Computed values

AsFCl2 [Cm], at 4.5 GPa
functional: HSE06+D3(BJ)
frequency of the lowest Γ-point optical mode (negative values denote imaginary frequencies): 92.58 1/cm

Sb4Se3 [Pnma], at 1 GPa
functional: rVV10
remark: without LO-TO splitting
top zone-centre optical mode: 191 1/cm

B2 CoGa [Pm-3m], at 6 GPa
functional: SCAN
DOS near EF (about ±0.2 eV): 0.564 states/eV per atom
average vF: 2.648 10⁵ m/s

AgCuCl6 [P312]
functional: SevenNet-l3i5 (machine-learned potential)
frequency of the lowest Γ-point optical mode (negative values denote imaginary frequencies): 36.07 1/cm

InGa4As2Sb3 [Imm2]
functional: MACE-MPA-0+D3(BJ) (machine-learned potential)
arithmetic mean of the Voigt and Reuss shear moduli: 24.79 GPa
Young's modulus (Voigt–Reuss–Hill average): 64.48 GPa
Hill-averaged Poisson ratio: 0.301
Vickers hardness HV from an empirical formula: 3.743 GPa
speed of sound (longitudinal, polycrystalline): 3.975 km/s
transverse sound velocity vt of the polycrystalline aggregate: 2.122 km/s

Rh3CuIn4 [P4/mmm]
functional: hybrid DFT (HSE06)
DOS near EF (about ±0.2 eV): 0.239 states/eV per atom
arithmetic mean of the Voigt and Reuss shear moduli: 54.36 GPa
Young's modulus (Voigt–Reuss–Hill average): 144.8 GPa
second-order elastic constant C11: 202.0 GPa
second-order elastic constant C12: 123.7 GPa
second-order elastic constant C13: 114.5 GPa

Ba3Y [P4/mmm]
functional: WC
remark: doubtful: it relaxed to a cell whose proportions differ from the given one's by over 8%
calculated band-gap energy: 0.00 eV

wurtzite boron nitride, sheared by +2.25% between the [1-100] and [11-20] axes
functional: non-SCC DFTB (tight binding)
calculated band-gap energy: 8.58 eV
measured: unstrained BN (hexagonal, P63/mmc): band gap = 6.4 eV (approximate)

SrMg3O4 [Pm-3m]
functional: hybrid DFT (HSE06)
calculated lowest direct band-gap energy E_dir: 3.781 eV

Cu3SbTe2S2 [Cmm2]
functional: DFT (r2SCAN)
DOS near EF (about ±0.4 eV): 0.457 states/eV per atom
highest zone-center phonon frequency of the computed cell: 269.3 1/cm
energy of mixing ΔE_mix (reference states: Cu3SbS4 and Cu3SbTe4, both in space group P-43m): 45.65 meV/atom

tantalum tetratelluride (TaTe4) [P4/mcc]
functional: DFT (r2SCAN)
second-order elastic constant C44: 14.55 GPa
Hill-averaged Poisson ratio: 0.241
speed of sound (longitudinal, polycrystalline): 3.046 km/s
transverse sound velocity vt of the polycrystalline aggregate: 1.779 km/s
Debye temperature derived from elastic moduli: 188.4 K

PbCl2 [P21/m], +0.5% biaxial strain in the (100) plane
functional: hybrid DFT (HSE06)
calculated band-gap energy: 4.36 eV
measured: unstrained PbCl2 (orthorhombic, Pnma): band gap = 4.86 eV (5 K, from n=1 and n=2 excitons, assumed hydrogenic, exciton series)

Ba3Sc2Cu2O5S2 [I4/mmm]
functional: GAM
remark: doubtful: it includes the strain energy of another functional's geometry
heat of formation: -2.04 eV/atom

Ca3Al2Te6 [R3], (0001) in-plane biaxial strain of -3%, no out-of-plane cell relaxation
functional: DFT (PBEsol)
average distance from each atom to its closest neighbor: 2.712 angstrom
shortest Al–X distance (X in the first shell): 2.560 angstrom
longest Al bond length in the first coordination shell: 2.676 angstrom

V6Mo [R-3], under biaxial strain of -3% in the (0001) plane
functional: hybrid DFT (HSE06)
DOS near EF (about ±0.2 eV): 0.870 states/eV per atom
avg. in-plane stress (+ = tension): -0.153 GPa

ScAl3N4 [P3m1], -1% biaxial strain in the (0001) plane
functional: DFT (LDA)
calculated band-gap energy: 2.91 eV